First-principles data

Q: What does r²SCAN+rVV10 give for the etch step (*N)2(*NH)SiF + HF(g) → (*N)2SiF2···*NH2 (HF adding across the Si-N back bond (to *NH); biaxially strained by +4%) on NH$_2$/NH-terminated β-Si$_3$N$_4$(0001) (6.0 NH$_2$/nm², 6.0 NH/nm²) (lateral cell size: 1.62 nm²) (remark: not checked against measurements)?
A: The pre-reaction adsorption energy (negative = favorable) is -0.82 eV.

Q: What does ωB97X-D3(BJ) give for an intermediate of the gas-phase ligand exchange Ta(N(CH3)2)5 + Al(CH3)3 → Ta(N(CH3)2)4(CH3) + Al(N(CH3)2)(CH3)2 (2S+1 = 1, both reactant-side and product-side bonds present)?
A: The distance between the Ta and N atoms whose bond is broken in the reaction is 2.31 Å, the MBO(Ta–N) for the bond broken during the reaction is 0.49, the distance between the Al and C atoms whose bond is broken in the reaction is 2.06 Å, the MBO(Al–C) for the bond broken during the reaction is 0.71, the Ta–C separation for the bond created by the reaction is 2.58 Å and the MBO(Ta–C) for the bond formed during the reaction is 0.50.

Q: What does r²SCAN+rVV10 give for the reaction Ga-O + CH3OH → Ga-OCH3 + H-O of one molecule with one Ga-O bond in amorphous InGaZnO$_4$ network (single site chosen for a low-energy product: bond length 1.84 Å, Ga under attack bound to 4 O, departing O bound to 2 Ga and 1 Zn with angles of 111° and 123° to that bond) (remark: this method missed its lab check on reaction energies; a learned potential made the glass; other bonds change too; the search is unsure in glasses with a metal)?
A: The net reaction energy E$_{rxn}$ (reference: molecule in vacuum and empty glass matrix, negative values favorable) is -0.08 eV.

Task: estimate the HSE06 on r²SCAN geometries result for an O atom (bonded to 1 In and 2 Ga at 1.86 to 2.09 Å) in amorphous InGaO_x (In/Ga = 1/1) (quenched structure 8, no defects) (remark: such values missed their lab check; a learned potential made the glass).
Answer: C_Q(¹⁷O) 6.03 MHz